## tetragonal LiHgO (space group #139)
AFQMC on cohesion (against r2SCAN) results
AFQMC correction to the cohesive energy: -0.01 eV/atom